First-principles data

YGaN2 [Pna21], (100) surface; r²SCAN; surface energy 1.30 J m-2
CuCdZnTe$_{3}$(11$\bar{2}$) [Cm, No. 8]; r²SCAN+rVV10; surface energy 0.51 J m-2
K$_{2}$Ag(10$\bar{1}$1) [P6$_{3}$/mmc, No. 194]; r²SCAN+rVV10; surface energy 0.05 J m-2
CuP$_{2}$O$_{6}$(10$\bar{1}$) [C2/c, No. 15]; r²SCAN+U+rVV10; surface energy 0.67 J m-2